First-principles data

According to GGA-PBE, Ta6IrSi2 in I4/mcm has a density of 14.66 g/cm³, an energy above the convex hull of competing phases of 44 meV/atom, a cohesive energy Ec of 7.78 eV atom⁻¹ and a Fermi-level density of states of 0.61 per eV per atom.
According to r²SCAN, NaCa2Cd in Fm-3m has a ΔEf of -0.13 eV atom⁻¹.